## SnPb2O4 [P1]
r2SCAN+rVV10 results
volumetric mass density: 8.052 g cm⁻³
⟨dNN⟩: 2.103 Å
lattice parameter a: 5.062 Å
lattice parameter b: 5.844 Å
lattice parameter c: 8.379 Å
avg. distance from Sn to its 3 NNs: 2.062 Å

## β-arsenic tritelluride, +1.6% biaxial strain in (0001), no Poisson relaxation
r2SCAN+D3(BJ) results
calculated energy band gap: 0.26 eV
expt.: unstrained As2Te3 (monoclinic, C2/m): band gap = 1.0 eV (0 K)

## RbCsAg3AuP2 [Cm]
r2SCAN meta-GGA results
remark: doubtful
mean electronic dielectric constant ε∞: 7.502
polarization-averaged long-wavelength refractive index: 2.739

## Ca3AlN3 [P4/mmm], under uniaxial strain of +1% in the [001] direction
HSE06 hybrid DFT results
calculated energy band gap: 0.00 eV

## Mg2Hg3S5 [R-3m]
r2SCAN meta-GGA results
average volume per atom: 19.8 Å^3/atom

## Ti2YS [R3m]
r2SCAN meta-GGA results
calculated energy band gap: 0.00 eV

## TiPtO4 [I41md]
SevenNet-l3i5 (machine-learned potential) results
average volume per atom: 11.1 Å^3/atom

## Ta2NbWRu2 [Cmmm]
optB86b-vdW results
D(E) averaged from about 0.2 eV below to about 0.2 eV above EF: 0.740 states/eV per atom

## Hg2Zn3S5 [R3m]
MS0 results
directional harmonic mean hole mass ⟨1/mh*⟩⁻¹: 0.356 m_e

## SnGe3Se3Te [Pm]
DFT-LDA results
calculated minimum direct band gap: 0.612 eV

## ZrCuGa2 [P4/nmm]
MACE-MPA-0 (machine-learned potential) results
Hill shear modulus: 53.36 GPa
Young's modulus (Voigt–Reuss–Hill average): 137.1 GPa
elastic constant C11: 182.9 GPa
elastic constant C12: 89.07 GPa
elastic constant C13: 76.54 GPa
elastic constant C33: 127.4 GPa

## MgTaCu2 [Pmmm]
DFT-LDA results
E_f: 0.03 eV/atom

## KBeSb [P63/mmc]
HSE06 hybrid DFT results
calculated energy band gap: 1.42 eV

## LiFeO6Cl [P312]
LDA+U results
magnetic moment per atom: 0.22 μB/atom

## Sc2H2FBr3 [P3m1]
HSE06+D3 results
calculated energy band gap: 4.02 eV

## Cu4Sn [I4/m], under biaxial strain of +1.6% in the (001) plane
mBEEF results
average volume per atom: 13.4 Å^3/atom

## SrCaBi4O8 [Cm], +2.4% biaxial strain in (100), no Poisson relaxation
HISS results
calculated energy band gap: 4.25 eV

## TiZnRhGa [I-4m2]
PET-OMAD-S (machine-learned potential) results
average volume per atom: 14.1 Å^3/atom

## PbAt2 [P63mc], under uniaxial strain of +2.4% in the [11-20] direction
r2SCAN+rVV10 results
remark: without LO-TO splitting
highest-frequency Γ mode without LO–TO splitting: 109 cm⁻¹

## KLiCu2Br4 [I222]
vdW-DF3-opt2 results
directional harmonic mean hole mass ⟨1/mh*⟩⁻¹: 0.966 m_e

## SrMg2H6 [P4/mmm]
N12 results
εs: 8.7

## Hf2PdSb3 [P-4m2]
DFT (PBEsol) results
E_f: -0.53 eV/atom

## TaNb2Cr2Mo [Cmmm]
r2SCAN meta-GGA results
lattice parameter a: 3.170 Å
lattice parameter b: 4.560 Å
lattice parameter c: 12.80 Å
volumetric mass density: 10.17 g cm⁻³
⟨dNN⟩: 2.624 Å
distance from tantalum to the closest atom in its first coordination shell: 2.600 Å

## PbCdSn2Se4 [P2/m], under uniaxial strain of +1.5% in the [100] direction
r2SCAN meta-GGA results
remark: without LO-TO splitting
highest-frequency Γ mode without LO–TO splitting: 153 cm⁻¹